- tetragonal LaYV2O8 in I-4m2: hybrid DFT (HSE06) (remark: doubtful: it includes the strain energy of another functional's geometry) excess enthalpy over a mechanical mixture of I41/amd YVO4 and I41/amd LaVO4 17.25 meV per atom